TaWCN in #31; MACE-MPA-0 (machine-learned potential) (remark: doubtful: it relaxed to a cell whose proportions differ from the given one's by over 8%); compression modulus 238 GPa
ordered Mn2In0.5Al0.5 in #65; DFT-PBEsol; compression modulus 194 GPa
Ba2GaO3Br in #129; MACE-MPA-0+D3(BJ) (machine-learned potential); compression modulus 44 GPa
PbZrF6 in Fm-3m; DFT (LDA); compression modulus 57 GPa